{"compound": "GaMnIr₂", "space_group": "#225", "system": "(111) slab", "method": "r2SCAN meta-GGA", "surface energy σ [J/m2]": 2.48}
{"compound": "VPt₁₅Se₁₆", "space_group": "#42", "method": "r2SCAN meta-GGA", "modulus of rigidity (G) [GPa]": 24, "tensile modulus [GPa]": 66}
{"compound": "SnTe5", "space_group": "C2", "method": "r2SCAN meta-GGA", "average volume per atom [Å^3/atom]": 33.2}
{"compound": "Ir₁₉La₅P₁₂", "space_group": "#189", "method": "r2SCAN meta-GGA", "modulus of rigidity (G) [GPa]": 78, "tensile modulus [GPa]": 209}
{"compound": "alpha-Bi₂Se₃", "method": "optB86b-vdW", "magnetic moment [μ_B/atom]": 0.00}
{"compound": "IrCo₄", "space_group": "#87", "method": "r2SCAN meta-GGA", "magnetic moment [μ_B/atom]": 1.73}
{"compound": "Ba6Al2O8(O2)", "space_group": "I4/m", "method": "r2SCAN+rVV10", "magnetic moment [μ_B/atom]": 0.00}
{"compound": "Sn₄Zr₈CN₃", "space_group": "#164", "system": "neutral nitrogen vacancy defect", "method": "r2SCAN meta-GGA", "total magnetic moment difference (cell with one vacancy minus perfect cell) [μB]": 0.00}